{"compound": "PbCsI2Cl", "space_group": "P4/mmm", "method": "r²SCAN", "remark": "doubtful: the cell and its end members may not have kept one structure", "excess enthalpy over a mechanical mixture of Pm-3m CsPbCl3 and Pm-3m CsPbI3 [meV/atom]": 6.120}